First-principles data

TiSe3 (space group P21/m) by vdW-DF3-opt2 (remark: doubtful: it includes the strain energy of another functional's geometry) -> formation energy -0.86 eV per atom
Co3Ge (space group Pm-3m) by TPSS -> volume 11.1 Å³ per atom